First-principles data

formula	space group	system	functional	result	observed
CuRhZr4	I422, tetragonal	-	r²SCAN	E_f -0.4 eV/atom	-
Ag2ZnSiS4	Pc	temperature: 300, bands: hse06, carriers: holes, doping: 19	AMSET (r²SCAN's bands fitted to HSE06's, with spin-orbit coupling)	S (AMSET, p = 10¹⁹ cm⁻³, T = 300 K) 290 uV/K; (S²σ)_max for hole doping (AMSET, T = 300 K) 5.1 μW/(cm K²); peak p-type ZT at 300 K with an assumed lattice thermal conductivity 0.14	-
ordered Cd0.5Zn0.5Te	P-4m2, tetragonal	temperature: 300, bands: hse06, carriers: electrons, doping: 19	phonons at Γ and the response to a field (r²SCAN+rVV10)	relative permittivity εr (static, AMSET input) 10.5; effective polar optical phonon energy 22 meV	-
CuAgBaS2	I-4m2, tetragonal	-	r²SCAN	V/N 21 Å3/atom	-
Sr2Hf(CN2)4	Pmna	-	GGA-PBEsol	density 3.52 g/cm^3	-
RbSCN	Cm	-	r²SCAN+rVV10	E_f -0.5 eV/atom	RbSCN (Pbcm): formation enthalpy = -54 kcal/mol (298 K)
Ir3ScB4	P63/m, hexagonal	-	r²SCAN+rVV10	density 12.92 g/cm^3; decomposition energy (negative if stable) -53 meV atom⁻¹; cohesive energy 7.15 eV/atom; N(EF) 0.11 per eV per atom	-
Cs3H2(SH)	Pmm2	-	r²SCAN+rVV10	V/N 28 Å3/atom	-
uranium trisilicide (USi3)	Pm-3m, cubic	-	r²SCAN	density 8.20 g/cm^3; decomposition energy (negative if stable) 9 meV atom⁻¹; N(EF) 0.46 per eV per atom	density = 8.3 g/cm³
PdTi3N	I4/mcm, tetragonal	-	r²SCAN+rVV10, from the Fermi surface	average plasma frequency ωp 2.48 eV	-
Ge4Ir2S5	Cmc21	-	r²SCAN	density 6.91 g/cm^3; decomposition energy (negative if stable) 35 meV atom⁻¹; cohesive energy 4.55 eV/atom	-
Berthollet's salt (KClO3)	Pnma, orthorhombic	-	the Bethe-Salpeter equation (on r²SCAN's bands)	total oscillator strength per unit volume of the lowest-energy bright exciton 0.74 per nm³; exciton singlet–triplet splitting 1056.1 meV; f_osc (first bright exciton, optimal polarization) 2.2 per nm³; BSE binding energy of the lowest singlet exciton 3.340 eV; E(first bright exciton) − E(S1) 497 meV; E(first non-dark singlet) − E(S1) 0.000 meV	-
Mo4O11I2	C2, monoclinic	-	r²SCAN+rVV10	computed energy band gap 0.6 eV	-
MgBi2Te4	R-3m, rhombohedral	-	optB86b-vdW	E_f -0.4 eV/atom	-
Ti2CdC	P63/mmc	-	GGA-PBEsol	300 K nanowire resistivity for a square cross section 8 nm on a side 21.0 μΩ-cm	-
Ti3B4H	R-3m	-	r²SCAN	density 4.45 g/cm^3; decomposition energy (negative if stable) 25 meV atom⁻¹; cohesive energy 6.07 eV/atom; N(EF) 0.49 per eV per atom	-